DFT results

formula; symmetry; case; theory; remark; heat of formation [eV/atom]
SrYAgSSe2; Cmcm; -; PET-OMat-S+D3(BJ) (machine-learned potential); -; -1.63
IrTe5; C2/m, No. 12; -; MS1; doubtful: it includes the strain energy of another functional's geometry; -0.13
rhombohedral lanthanum cobalt manganite; -; -; GGA-PBEsol; -; -2.54
In2Ti6N; P-3m1, No. 164; -; HSE; doubtful: it includes the strain energy of another functional's geometry; -0.60
In5PAs4; I4/mmm; -; GGA-PBEsol; -; -0.05
Pt5RhAg3; Fmm2, No. 42; -; r²SCAN; -; 0.07
LaY3O6; R-3, No. 148; -; TM; doubtful: it includes the strain energy of another functional's geometry; -3.54
In5GaNP4As; R3; -; r²SCAN; -; -0.31
Nb3ZrC2N2; P4/mmm, No. 123; -; GGA-PBEsol; -; -1.08
SnMnSe4; C2/m, No. 12; sheet, 1-layer slab; optB86b-vdW; doubtful: it includes the strain energy of another functional's geometry; -0.27
Li2SiSe2S; Cmc21; -; WC; doubtful: it includes the strain energy of another functional's geometry; -0.92
PtPdFe4B4; P4/m, No. 83; -; revTPSS; doubtful: it includes the strain energy of another functional's geometry; -0.18
Co3Zn; P-6m2; -; MACE-MPA-0 (machine-learned potential); -; 0.01
Rh2Mg; P6_3/mmc, No. 194; -; r²SCAN; -; -0.31
GaCuSi2O6; R3, No. 146; -; LAK; doubtful: it includes the strain energy of another functional's geometry; -2.19
Sn2Ag4Ba3; C2/m, No. 12; -; r²SCAN; -; -0.43